DFT results

We ran r2SCAN on HSE06 geometries on an iron interstitial in ZB gallium(III) arsenide (charge +2, spin 2, about C3v symmetry, nucleus: As with 4 Ga at 2.43 to 2.46 Å, 4.7 Å from the atom with the most spin, mean of 3 alike) and found that its eQV_zz/h at the ⁷⁵As nucleus is 18.6 MHz and its integrated spin magnetization in the atom's Voronoi volume is 0.011 electrons.